Simulation summary

clean TiN(100), reaction [C4H7O]* + MoCl5 → Cl* + [C4H7O]MoCl4* at a full inhibitor layer of butanal (bound by butanal → C4H7O* + ½ H2; 5.6 per nm²), 1.78 nm² cell; r2SCAN+rVV10 (remark: not checked against measurements; the top may be a constrained point on the way into the layer); energy of the transition state with respect to the separated reactants 0.05 eV
hydroxylated m-ZrO2(-111) with 4.5 bridging OH/nm², bis(2,4-dimethylpentadienyl)ruthenium adsorbed, 1.33 nm² cell; rev-vdW-DF2//r2SCAN+rVV10 (remark: not checked against measurements); ΔE_ads for the molecularly adsorbed state (negative = stable) -0.87 eV
α-quartz SiO2 (#154), Re substituting for Si (ReSi), net spin 1 μB at charge 0 and 2 μB at charge -1, in a metastable form at charge -1; DFT-HSE06 (remark: such values missed their lab check); PL FWHM (0 K, hole capture, initial charge -1) 0.63 eV
the gas-phase dissociative electron attachment e⁻ + GaMe2(SMe) → GaMe2 + SMe⁻; ωB97M-V//ωB97X-D3(BJ) (remark: not checked against measurements); Eth (thermochemical, 0 K) 1.76 eV
interstitial H in a stack of amorphous Al2O3 between Mo(110) electrodes, 2.7 Å inside the electrode from interface 1, 8.9×10¹³ per cm²; DFT-r2SCAN (remark: one site in one model; not checked against measurements); E_f at the electrode's EF (H2 molecule reference) 0.43 eV
w-ZnO:Sr with Sr at 25% of cation sites, stress-free, one quasi-random Zn36Sr12O48 cell, uniform polarization reversal through the layered hexagonal structure; HSE06 on r2SCAN+rVV10 geometries; calculated bandgap energy (at the transition state) 2.96 eV
β-Si3N4(0001) with mixed OH/NH termination (6.0 and 6.0 groups per nm², respectively), reaction O-H* + Mo(NtBu)2(NMe2)2 → O-Mo(NtBu)2(NMe2)* + HNMe2 (Mo(NtBu)2(NMe2)2 = bis(tert-butylimido)bis(dimethylamido)molybdenum), 1.50 nm² cell, gas at 10 Pa; transition-state theory on rev-vdW-DF2//r2SCAN+rVV10 (remark: this method missed its lab check on sticking probabilities; a lower path may exist; the saddle may be that of another motion; the slab has a lower form); log10 of the net turnover frequency in s⁻¹ at 150 °C, neglecting competing reactions 4.1; log10 of the net turnover frequency in s⁻¹ at 250 °C, neglecting competing reactions 3.2; log10 of the net turnover frequency in s⁻¹ at 350 °C, neglecting competing reactions 2.0; log10 of the net turnover frequency in s⁻¹ at 450 °C, neglecting competing reactions 1.1
the gas-phase dissociation NbMe2⁺ → NbMe⁺ + CH3; ωB97M-V//ωB97X-D3(BJ) (remark: not checked against measurements); energy of dissociation at 0 K 2.78 eV
the gas-phase reaction WCl5 + SiH(OSiH3)3 → W(Si(OSiH3)3)Cl4 + HCl, second reactant: a molecular model of a hydride; surface modeled: silica; transition-state theory with Eckart tunneling on ωB97M-V//ωB97X-D3(BJ) (remark: not checked against measurements; another of the model's groups binds in the highest saddle, which may lie too low; strong spin-orbit coupling is left out); common logarithm of the limiting high-pressure reaction probability per collision at 100 °C -19.5; common logarithm of the limiting high-pressure reaction probability per collision at 200 °C -16.7; common logarithm of the limiting high-pressure reaction probability per collision at 300 °C -14.8; common logarithm of the limiting high-pressure reaction probability per collision at 400 °C -13.4
am-Ga2O3, O atom (bonded to 3 Ga; 3.17 Å from the defect) at an O vacancy holding one H (charge -1; as H on metal; the missing O was bonded to 3 Ga; nearest metals Ga at 1.7 Å, Ga at 1.9 Å, Ga at 2.3 Å, Ga at 3.4 Å and Ga at 3.6 Å); HSE06 on r2SCAN geometries (remark: such values missed their lab check; a learned potential made the glass; metals trap two of the electrons, and in HSE06 such forms are almost never as stable as charge +1); ¹⁷O quadrupolar coupling constant C_Q 5.68 MHz
homogeneous gas-phase silylation step CuI + SiH4 → Cu(SiH3) + HI; PW6B95-D3(BJ)//ωB97X-D3(BJ) (remark: not checked against measurements; the saddle lies below the separated products); 298 K activation enthalpy for the singlet channel measured from the separated-reactant asymptote 79.3 kJ/mol
F-covered GaN(10-10) at a coverage of 6.1 F atoms/nm², starting from the clean surface, removal of one surface atom as GaF3(g), 0.99 nm² cell; r2SCAN+rVV10 (remark: not checked against measurements; a rebuilt layer, which a real surface needn't reach; an upper bound); E_rem, lowest value among the sites found, any ligands sourced from the surface 3.93 eV
anatase TiO2 with 1 Mg for Ti and 1 interstitial Mg in 8 formula units, lowest arrangement found, stress-free, space group P1, the ideal anatase cell's axes a ≤ b; DFT (LDA) (remark: not checked against measurements); lattice parameter a 3.779 Å; b-axis lattice constant 3.874 Å; cell parameter along the c axis 9.269 Å; volume per formula unit 33.93 Å³; greatest deviation of any interaxial angle from 90° 0.4 deg
Si2=N• dangling bond near the Si3N4/polar GaN interfaces, 1.8 Å into the amorphous Si3N4 from interface 2, the N face, (000-1), of GaN against Si3N4, total charge 0, reaction: N-H → bare N + H on a nearby anion; HISS + transition-state theory with a kT/h prefactor (remark: one path at one site in one model; not checked against measurements); log10(kf/s⁻¹) with zero-point energy correction at 125 °C -4.2; log10(kf/s⁻¹) with zero-point energy correction at 400 °C 3.0; log10 of the backward rate constant in s⁻¹, including ZPE correction, at 125 °C -2.7; log10 of the backward rate constant in s⁻¹, including ZPE correction, at 400 °C 3.9
bare Cu(111) with adsorbed AlMe2Cl, coverage 1.14 per nm², intact; rev-vdW-DF2 (remark: the same calculation in r2SCAN+rVV10 missed its lab check; counts from the monomer, though the vapour can be largely dimers); adsorption energy, defined as E(adsorbate/surface) − E(surface) − E(free adsorbate) -1.02 eV
Ru (P63/mmc), Mn on Ru's site at the I2 stacking fault on (0001); DFT-r2SCAN (remark: not checked against measurements); ΔE_seg (site adjacent to the fault plane, nearest position, negative = segregation favored) -0.275 eV
hydroxylated m-HfO2(001) with 7.6 bridging OH/nm², band of the O-H stretch of OH bonded to two Hf (4 modes per cell) at the reacting site before the step O-H* + HfCl4 → O-HfCl3* + HCl, 1.1 nm² cell; DFT-PBEsol; average length of the bonds undergoing the stretching vibration 0.971 Å
isolated K⁰–Fe⁰ atom pair, lowest electronic state found, spin-unrestricted; scalar-relativistic r2SCAN; number of excess majority-spin electrons at a distance of 1.1 Å 1; number of excess majority-spin electrons at a distance of 1.2 Å 1; number of excess majority-spin electrons at a distance of 1.3 Å 1; number of excess majority-spin electrons at a distance of 1.4 Å 1; number of excess majority-spin electrons at a distance of 1.5 Å 1; number of excess majority-spin electrons at a distance of 1.6 Å 1
corundum (Al2O3), N at an interstitial site (N_i), charge -3; DFT-PBEsol; minimum principal value of the onsite force-constant tensor Φii of the nitrogen atom 14.9 eV/Å²; intermediate principal on-site spring constant k_mid of nitrogen 25.7 eV/Å²; N self-force constant along the stiffest principal axis 33.5 eV/Å²
gas-phase reaction Si(OMe)3(OEt) → Si(OH)(OMe)3 + C2H4; CCSD(T)//PBE0-D3(BJ) (remark: not checked against measurements); single-step barrier height in enthalpy at 298 K 265.3 kJ/mol
one added water molecule (whole or as two hydroxyls) in amorphous In-Zn oxide (In:Zn = 1:1), at a site beside a void where it rests at charge 0 as two hydroxyls, with O bonded to Zn at 1.95 Å, Zn at 2.12 Å, In at 2.15 Å, and O bonded to Zn at 2.01 Å, Zn at 2.14 Å, Zn at 2.23 Å, Fermi level at the conduction band minimum, against water vapour; HSE06 (relaxed in HSE06) (remark: a learned potential made the glass; not checked against measurements, and a related check on crystals missed; without dispersion; one site in one model; includes a lasting rearrangement of the glass); defect formation energy, q = 0 -0.61 eV
the gas-phase reaction Rh(Me-amd)(CO)2 + H2 → RhH(CO)2 + HMe-amd, Me-amd: N,N'-dimethylacetamidinato; PBE0-D3(BJ); transition-state imaginary wavenumber (magnitude) 141 1/cm; R(H-H) at the transition state, bond breaking 0.813 Å; RTS(Rh-N) for bond breaking 2.557 Å; N···H separation in the TS structure for the nascent bond 1.941 Å; Rh···H separation in the TS structure for the nascent bond 1.891 Å
(100) surface of LiF, reaction Li* + F* + Sn(acac)2(g) → Li vacancy + Li(acac)(g) + SnF(acac)(g) at a top Li atom (originally bonded to 5 F), 1.18 nm² cell; ωB97M-V//r2SCAN+rVV10 (remark: r2SCAN+rVV10 missed its lab check on which materials etch); ΔE_overall per atom removed 3.17 eV
isolated Ne⁰–In⁰ atom pair, lowest electronic state found, head-on collision, by centre-of-mass energy; scalar-relativistic r2SCAN (remark: not checked against measurements); distance of closest approach at 1000 eV 0.4955 Å; distance of closest approach at 3000 eV 0.3258 Å
F on O's site in amorphous In-Ga-Zn oxide (In:Ga:Zn = 4:1:1), at an O site originally bonded to Ga at 1.85 Å, Ga at 1.87 Å, In at 2.13 Å; HISS (remark: a learned potential made the glass; not checked against measurements; one site in one model); O vacancy filling energy relative to ½F2 (q = 0 empty, q = +1 filled, EF at the CBM, negative if exothermic) -4.50 eV; O vacancy filling energy relative to ½F2 (q = +2 empty, q = +1 filled, EF at the CBM, negative if exothermic) -4.42 eV
hexagonal Lu3Ni8Al (#194), r2SCAN structure; HSE06 + Boltzmann transport with a constant mean free path (remark: the same calculation in r2SCAN missed its lab check); Hall carrier density at 295 K from the absolute value of the average Hall coefficient 2.45 ×10²² cm⁻³; Hall-effect mobility at 295 K per nm of carrier mean free path 1.37 cm²/Vs
4H-SiC (P63mc), Si on C's site next to interstitial H, 4H polytype, charge 0, spin 1/2, on the hexagonal site of C, about Cs symmetry, nucleus: Si with 1 H at 1.66 Å and 4 Si at 2.15 to 2.19 Å, part of the defect, 1.66 Å from the atom with the most spin; DD-PBE0 on HSE06 geometries (remark: this charge is never the stable one); spin density integrated over the atom's Voronoi cell 0.128 electrons
the gas-phase dissociative ionization e⁻ + Mo(CO)(PMe3) → Mo(PMe3) + CO⁺ + 2 e⁻; ωB97M-V//ωB97X-D3(BJ) (remark: not checked against measurements; a ground state's spin is unsure); Eth (thermochemical, 0 K) 15.61 eV
H migration at Rh(100) (toward the bulk), 1.7 H atoms/nm², from its most stable site on the surface to that up to 2.15 Å deep; r2SCAN+rVV10 on rescaled rev-vdW-DF2 geometries; overall activation energy (no ZPE) 1.24 eV
Si-I, Mo on a lattice site (MoSi), in its lowest form at each charge; DFT-HSE06; ΔV_rel (q = -1, EF = EV) 4.4 Å³; charge-state -1 relaxation volume, Fermi level pinned to the conduction band edge 7.2 Å³; biaxial strain coefficient of the defect formation energy ((001) plane, tensile positive), lowest value over all orientations, charge state -1, Fermi energy at the valence-band edge -46 meV/%; (dE_f/dε_∥)_max over orientations, (001) biaxial strain, tension positive, q = -1, EF = E_VBM -9 meV/%; strain derivative of the defect formation energy for uniaxial stress along [110] (tensile strain positive), charge state -1, EF at the VBM, minimum over defect orientations -21 meV/%; max. dE_f/dε over orientations (uniaxial stress ∥ [110], tensile ε > 0, q = -1, EF = E_VBM) -4 meV/%
the reaction NH2* + O* → NH* + OH* on Mo(110); rev-vdW-DF2 (remark: not checked against measurements); ΔE_rxn (species adsorbed separately) 0.20 eV
hexagonal HfReSi (#189), r2SCAN structure; r2SCAN+SOC + Boltzmann transport with a constant mean free path (remark: not checked against measurements); transverse orbital magnetoresistance Δρ/ρ at Bλ = 100 T nm (averaged over three axes) 1.7 %; transverse orbital magnetoresistance Δρ/ρ at Bλ = 1000 T nm (averaged over three axes) 45 %; relative resistivity change from orbital motion in a longitudinal magnetic field, averaged over three axes at Bℓ = 100 T nm 0.83 %; relative resistivity change from orbital motion in a longitudinal magnetic field, averaged over three axes at Bℓ = 1000 T nm 16 %